Calculated properties

formula & system & theory & remark & log10 of the uptake rate on Ru(0001) over that on Si3N4 (150 °C) & log10 of the uptake rate on Ru(0001) over that on Si3N4 (250 °C) & log10 of the uptake rate on Ru(0001) over that on Si3N4 (350 °C) \\
\hline
bare Ru(0001) against amorphous Si$_{3}$N$_{4}$ having 4.3 NH$_{2}$ and 4.3 NH sites per nm² & initial uptake of bis(ethylcyclopentadienyl)ruthenium after the inhibitor acetylacetone (enol) (100 Pa; a full layer wherever it stays), precursor at 10 Pa & transition-state theory on r2SCAN+rVV10 (no better than guessing on published processes) & this method missed its lab check on sticking probabilities; first steps on ideal surfaces, not a film's selectivity; one patch of a glass that a learned potential made; the slab has a lower form; this approach missed its lab check on selectivity; uptake on Ru(0001) is rough; uptake on Si3N4 is rough & 21.0 & 16.9 & 14.2 \\